Computed values

At the PBE+U level, KCdVF7 (Cmcm) shows a net magnetic moment μ of 0.1 Bohr magnetons per atom.